LAK gives interstitial F in a stack of amorphous HfO2 between TiN(001) electrodes (1.7 Å from the electrode's outer plane at interface 1, 8.6×10¹³ per cm²) (remark: one site in one model; includes a wider rearrangement of the stack; not checked against measurements) a formation energy at the electrode's Fermi level (against F2 molecules) of -4.57 eV.